Calculated properties

We ran r²SCAN on an In atom (bonded to 6 O; 3.08 Å from the defect) at an O vacancy holding one H (charge +1; as H on metal; the missing O was bonded to 1 In and 2 Ga; nearest metals Ga at 2.1 Å, Ga at 2.5 Å, In at 3.1 Å, Ga at 3.2 Å and Ga at 3.6 Å) in a-InGaO (In:Ga = 2:1) (remark: such values missed their lab check, which had only other elements; a learned potential made the glass) and found that its indium-115 quadrupolar coupling C_Q is 271 MHz and its electric-field-gradient (EFG) asymmetry η is 0.37.